Within HSE06 hybrid DFT, a Ga dangling bond (backed by two As and one O) with Si in place of the Ga near the interface of Al2O3 on Ga-terminated GaAs(001) (0.5 Å into the GaAs from interface 2, the lower cation-terminated (001) face of GaAs against Al2O3) (remark: one site in one model; a hybrid's energy for a metal is a doubtful reference; not checked against measurements) is found to have a passivation reaction energy (negative if exothermic) exchanging atoms with Si and α-Ga (Fermi level at mid-gap of GaAs) of 0.28 eV.